Computed values

| Crystal | Space group | Functional | Mean Bader basin volume (La) [Å³] | Mean Bader basin volume (Pd) [Å³] | Mean Bader basin volume (Cu) [Å³] |
|---|---|---|---|---|---|
| CuPd<sub>2</sub>La<sub>3</sub> | P4/mmm | DFT (r2SCAN) | 22.9 | 27.3 | 24.1 |